First-principles data

With MS-B86bl, we obtain for the (010) surface of TaNbAu2 (Cmm2) (6.3 Å film) (remark: doubtful: it includes the strain energy of another functional's geometry) a surface energy σ of 1.90 J m-2. With B3PW91, we obtain for Os₃RuTe₄Se₄ (C2/m) a theoretical bandgap energy of 0.84 eV.